Simulation summary

Mg₄Pd₃In (space group P4/mmm, No. 123), aluminum substituting for magnesium, 1 out of 16
functional: HISS
DOS within ~0.4 eV of EF: 0.277 states/eV per atom

LaMnSiN (space group P4/nmm, No. 129), vanadium substituting for manganese, 1 out of 8
functional: r²SCAN
remark: doubtful
DOS within ~0.4 eV of EF: 0.443 states/eV per atom
spin polarisation near the Fermi level: -20.16 %
net spin magnetic moment per cell: 13.98 Bohr magnetons
maximum local spin moment: 3.291 Bohr magnetons